compound, space group, system, method, remark, calculated smallest direct gap [eV]
orthorhombic CuCd₂GaS₄, "Pmn2₁, No. 31", in the unit cell of CuCd₂GaSe₄, r²SCAN, -, 0.557
InB3P3As, Cm, at 4 GPa, HSE06, doubtful, 0.852